Within PBEsol, LaNiCu<sub>2</sub> [R3m] is found to have an average DOS within approximately ±0.2 eV of the Fermi level of 0.523 states/eV per atom and a ⟨v<sub>F</sub>⟩ of 3.570 10⁵ m/s. Ga3Al3N4Sb2 [P3m1] was studied in r2SCAN, where its index of refraction n for 193 nm light equals 1.443. Within PBEsol, Ag<sub>4</sub>SiGeS<sub>6</sub> [Cm] (under 8 GPa pressure) is found to have an average electron effective mass of 0.41 mₑ. Within r2SCAN, V<sub>5</sub>Se<sub>2</sub>S<sub>2</sub> [C2/m] (biaxially strained by +1.2% in the (001) plane) is found to have a lattice constant a of 12.86 Å, a b lattice parameter of 3.284 Å, a lattice parameter c of 8.871 Å, a ρ<sub>calc</sub> of 5.819 g cm⁻³, a mean nearest-neighbour (NN) spacing of 2.397 Å and a d<sub>min</sub>(S–first shell) of 2.337 Å. CaCoRuGe<sub>2</sub> [I-4m2] was studied in LDA, where its average DOS within approximately ±0.2 eV of the Fermi level equals 0.569 states/eV per atom. Within MN15, LiS (lithium disulfide) [P6<sub>3</sub>/mmc] (biaxially strained by +3% in the (0001) plane) is found to have a calculated E<sub>gap</sub> of 4.55 eV. Ni5Ag3In4 [P3m1] (+4.5% uniaxial strain along [11-20], other dimensions held) was studied in r2SCAN, where its average DOS within approximately ±0.4 eV of the Fermi level equals 0.620 states/eV per atom and its uniaxial stress (+ tensile, − compressive) equals 7.437 GPa. LaAlAs2O6 [R-3] was studied in HSE06+BSE (remark: doubtful), where its binding energy of the first direct exciton equals 0.858 eV, its lowest bright exciton energy equals 3.788 eV and its 589 nm refractive index with excitonic contributions included equals 2.267. Within PBEsol, Rh<sub>4</sub>Au<sub>2</sub>Ni<sub>5</sub> [P-1] is found to have a frequency of the lowest Γ-point optical mode (negative values denote imaginary frequencies) of 83.41 cm⁻¹. SrCoPdO<sub>6</sub> [P-31m] was studied in PBEsol, where its maximum local spin moment equals 1.134 μB. Ba3Ge2Si2 [Immm] (+2.25% biaxial strain in the (001) plane, other dimensions held) was studied in PBEsol, where its calculated E<sub>gap</sub> equals 0.00 eV. Within PBEsol, Rh<sub>3</sub>IrAl<sub>4</sub> [P4/mmm] is found to have an average DOS within approximately ±0.2 eV of the Fermi level of 0.294 states/eV per atom. AgSbSe [Pnma] was studied in LAK, where its calculated minimum direct band gap equals 0.394 eV. MgBeZn<sub>2</sub>S<sub>4</sub> [I-42m] was studied in PBEsol, where its static dielectric constant κ equals 8.2. Within PBEsol, CoPt<sub>2</sub>Cu<sub>2</sub>Al [Fmm2] is found to have an average DOS within approximately ±0.2 eV of the Fermi level of 0.854 states/eV per atom, a near-E<sub>F</sub> spin polarization of -31.98 % and a maximum local spin moment of 1.169 μB. Within r2SCAN+D3(BJ), HfTiSn2S8 [P3m1] is found to have a volume per atom of 21.8 Å3/atom. Within rSCAN, rock salt vanadium nitride [Fm-3m] (under 16 GPa pressure) is found to have an average DOS within approximately ±0.2 eV of the Fermi level of 0.752 states/eV per atom and a ⟨v<sub>F</sub>⟩ of 4.743 10⁵ m/s. Within HSE06, Ba<sub>3</sub>TaTi<sub>2</sub>O<sub>9</sub> [P-3m1] is found to have a calculated E<sub>gap</sub> of 0.00 eV. Within optB88-vdW, SrLaRu<sub>2</sub>Ge<sub>2</sub> [P4mm] (remark: doubtful: it includes the strain energy of another functional's geometry) is found to have a formation energy from the elements of -0.56 eV atom⁻¹. Ga2Al4P3Sb3 [P-4m2] (-1.2% biaxial strain in the (001) plane) was studied in PBEsol, where its average electron effective mass equals 0.14 mₑ. TiRuO3 [R3c] was studied in HSE06, where its calculated E<sub>gap</sub> equals 1.40 eV. Within r2SCAN+rVV10, CSe<sub>2</sub> (carbon diselenide) [Cmce] is found to have a lattice constant a of 6.565 Å, a b lattice parameter of 5.804 Å, a ρ<sub>calc</sub> of 3.319 g cm⁻³, a mean nearest-neighbour (NN) spacing of 1.697 Å and a closest interatomic contact involving carbon of 1.697 Å. Within r2SCAN+D3(BJ), VReSe<sub>3</sub>Te [Pm] (biaxially strained by -3% in the (001) plane, cell otherwise fixed) is found to have a mean nearest-neighbour (NN) spacing of 2.491 Å, a d<sub>min</sub>(Se–first shell) of 2.417 Å and a longest Se bond length in the first coordination shell of 2.577 Å. Within r2SCAN+rVV10, CrIn [Fd-3m] is found to have a formation energy from the elements of 0.21 eV atom⁻¹.